According to r2SCAN+rVV10, a C atom (in a molecule with no bond to the surface; bonded to N and 2 C; C-N 1.37 Å, C-C 1.40 to 1.41 Å) of intact adsorbed benzotriazole on hydroxylated α-Al2O3(0001) (15.3 bridging OH/nm²) (θ = 0.73 nm⁻²) has a height along the surface normal, measured from the adsorbate-free slab's topmost heavy atom of 3.1 Å.

According to r2SCAN+rVV10, an N atom (bonded to 2 C and Ta, and to Hf of the surface; N-C 1.49 Å, N-Ta 2.08 Å, N-surface Hf 2.36 Å) of intact adsorbed Ta(NMe2)5 on fluorinated monoclinic HfO2(-111), with 18.3 F per nm² (coverage 0.76 per nm²) (remark: the surface is metastable, as it has a lower form; a bond of the surface opens) has a height along the surface normal, measured from the adsorbate-free slab's topmost heavy atom of 2.0 Å.

At the r2SCAN+rVV10 level, a Cl atom (bonded to W; Cl-W 2.29 Å) of intact adsorbed WCl5 on p(2×1)-O/Mo(110) (0.5 ML, threefold hollow) (θ = 0.89 nm⁻²) (remark: partly dissociated, with a bond stretched by over 18%; at best metastable, as a reacted form is lower) shows a height along the surface normal, measured from the adsorbate-free slab's topmost heavy atom of 2.7 Å.